compound; space group; method; remark; ΔH_f [eV per atom]
Li2O6OsTa; R3; DFT-PBEsol; doubtful: it includes the strain energy of another functional's geometry; -2.1
HfSi5N8; I-4; DFT-PBE; doubtful: it includes the strain energy of another functional's geometry; -1.1
Ge2SnTiO6; P4/mmm; DFT-PBE; -; -1.5
PbSSeZn; R3m; r2SCAN+SOC; -; -0.6